Within r²SCAN, Co2IrPdSi2 [P-4m2] is found to have a lattice parameter a of 3.855 angstrom, a length of lattice vector c of 5.457 angstrom, a volumetric mass density of 9.678 g cm⁻³, a mean nearest-neighbor separation of 2.354 angstrom and an average distance from Ir to its 4 nearest neighbors of 2.339 angstrom.

the hexagonal SnNiLa3(10-10) surface [P63/mmc, No. 194] (6.4-Å-thick slab) was studied in HISS (remark: doubtful: it includes the strain energy of another functional's geometry), where its surface energy σ equals 0.6 J m⁻².

In experiments on ZrTe3 (P21/m), the band gap is 0 eV (monoclinic, a metal, no gap). ZrTe3 [P21/m] was studied in HSE06+D3(BJ), where its calculated energy band gap equals 0.0 eV.

the monoclinic Au3SrSi2(100) surface [C2/m, No. 12] (21.9-Å-thick slab) was studied in WC (remark: doubtful: it includes the strain energy of another functional's geometry), where its surface energy σ equals 0.9 J m⁻².

tetragonal Pt5MoV4 [P4/mmm, No. 123] was studied in GGA-PBEsol, where its near-Fermi-level density of states (DOS, window half-width ≈ 0.4 eV) equals 0.811 states/eV per atom.

Within HSE, the monoclinic Ga4Ag2Sc3(001) surface [C2/m, No. 12] (21.8-Å-thick slab) is found to have a work function φ of 4.2 eV.

The neutral S vacancy (V_S) (next to 2 Cd and 3 Pb) in orthorhombic CdPb3S4 [Imm2, No. 44] (24-atom supercell) was studied in r2SCAN+rVV10, where its average nearest-neighbor outward relaxation at the defect site equals -0.134 angstrom and its maximum change in position of a host atom equals 0.386 angstrom.

L12 Ir3Sc was studied in GGA-PBEsol, where its near-Fermi-level density of states (DOS, window half-width ≈ 0.4 eV) equals 0.911 states/eV per atom.

Within r²SCAN, CoIr3Pt4Si4 [I-42m] is found to have an E_form of -0.5 eV atom⁻¹.

the rhombohedral CoTiSi4(11-20) surface [R-3m, No. 166] (9.0-Å-thick slab) was studied in HSE, where its near-Fermi-level density of states (DOS, window half-width ≈ 0.2 eV) equals 0.357 states/eV per atom.

Within r²SCAN, Al-site Ge (Ge_Al) in tetragonal AlGa4Fe [I4/mcm, No. 140] (1 in every 4 substituted) is found to have a near-Fermi-level density of states (DOS, window half-width ≈ 0.4 eV) of 0.407 states/eV per atom, a spin polarization around the Fermi energy of -41.70 %, a total magnetization of the cell of 5.26 μB and a maximum spin magnetic moment on a single atom of 1.545 μB.

O-site H (H_O) in rhombohedral Ca2SrTeO6 [R-3, No. 148] (1 in every 18 substituted) was studied in HSE, where its lattice parameter a equals 5.938 angstrom, its length of lattice vector c equals 14.32 angstrom and its relative change in mean atomic volume equals 2.148 %.

Within LDA, the (010) surface of MgCdSSe [Cm] (4.2 Å film) (remark: doubtful: it includes the strain energy of another functional's geometry) is found to have a surface energy σ of 0.5 J m⁻².

As-site S (S_As) in orthorhombic Ga5InP4As2 [C222, No. 21] (1 in every 4 substituted) was studied in GGA-PBEsol, where its substitution energy equals 0.2 eV.

Within r²SCAN, monoclinic AgPd6Fe2 [C2/m, No. 12] is found to have a near-Fermi-level density of states (DOS, window half-width ≈ 0.2 eV) of 0.554 states/eV per atom, a spin polarization around the Fermi energy of -51.81 % and a maximum spin magnetic moment on a single atom of 3.442 μB.

Within r2SCAN+SOC, Zn-site Cd (Cd_Zn) in tetragonal ZnCu2Pd9 [P4/mmm, No. 123] (1 in every 4 substituted) is found to have a substitution energy of 0.3 eV.

Within BEEF-vdW, MoIr5Al4 [P4/mmm] is found to have a near-Fermi-level density of states (DOS, window half-width ≈ 0.2 eV) of 0.343 states/eV per atom.

Within r2SCAN-L, Ru2Al3 [I4/mmm] is found to have a near-Fermi-level density of states (DOS, window half-width ≈ 0.4 eV) of 0.324 states/eV per atom.

P substituting for In in InBi [P4/nmm] (1 in 16) was studied in HSE, where its substitution energy equals 1.0 eV.

orthorhombic Y3GeTe2 [Immm, No. 71] was studied in r²SCAN, where its E_form equals -1.5 eV atom⁻¹.

Within rVV10, a two-dimensional structure of rhombohedral AcFBrI [R3m, No. 160] (3 monolayers) (remark: doubtful) is found to have an electron affinity χ of 3.3 eV.

Within r²SCAN, the monoclinic Ga3AuRh(110) surface [C2/m, No. 12] (8.7-Å-thick slab) (remark: doubtful: the cells may differ in a second way, such as a distortion that only some of them made, so their differences needn't come from the stated change) is found to have a surface energy σ of 0.8 J m⁻².

Within vdW-DF3-opt1, monoclinic TeS [C2, No. 5] (remark: doubtful: it relaxed to a cell whose proportions differ from the given one's by over 8%) is found to have a G_VRH of 16.25 GPa, a Young's modulus (Voigt–Reuss–Hill average) of 40.87 GPa and a Hill-averaged Poisson ratio of 0.258.

Measurements on Cr2N (P-31m) find a work function of 3.45 eV (film, 298 K, ion-plasma coating on steel, glow-discharge cleaned, contact potential difference). the beta-Cr2N(10-10) surface [P-31m, No. 162] (16.3-Å-thick slab) was studied in r²SCAN, where its work function φ equals 4.3 eV.

Within HSE, the (110) surface of Pb3SnSe3Te [P4mm] (6.3 Å film) is found to have an electron affinity χ of 3.0 eV.

cubic NbCrBa2O6 [Fm-3m, No. 225] was studied in GGA-PBEsol (remark: not the ground state), where its atomic volume equals 13 A^3/atom.

hR24-WB3 was studied in WC (remark: doubtful: it includes the strain energy of another functional's geometry), where its E_form equals -0.3 eV atom⁻¹.

Within GGA-PBEsol, orthorhombic Al3Ga2N5 [Imm2, No. 44] is found to have a static relative permittivity of 9.

Within HSE, a neutral Na vacancy (5-fold site) in Na2In2SiS6 [Cc] (44-atom cell, from the pure elements) is found to have a defect formation energy of 4.0 eV.

Within LDA, the (010) surface of BaCa3Ge2 [Pmc21] (9.0 Å film) is found to have a valence band maximum below the vacuum level of 2.1 eV.

monoclinic TiHf11N16 [Pm, No. 6] was studied in r²SCAN, where its E_form equals -1.8 eV atom⁻¹.

Sr-site Mo (Mo_Sr) (12-fold site) in Ruddlesden–Popper Ti2Sr3O7 [I4/mmm, No. 139] (dopant: Mo, 8.33%) was studied in r2SCAN+rVV10, where its total magnetization of the cell equals 4 μB and its maximum spin magnetic moment on a single atom equals 2.711 μB.